Calculated properties

Crystal & Case & Method & Remark & E_2OH − E_molecule [eV] \\
\hline
single H2O inserted into amorphous In-Ga-Zn oxide (1:1:4 cation ratio) as an intact molecule or an OH pair & at a site beside a void where it rests at charge 0 as two hydroxyls, with O bonded to Zn at 2.06 Å, Zn at 2.14 Å, In at 2.20 Å, and O bonded to Zn at 2.06 Å, In at 2.20 Å & r2SCAN & a learned potential made the glass; not checked against measurements, and a related check on crystals missed; one site in one model; includes a lasting rearrangement of the glass & -1.19 \\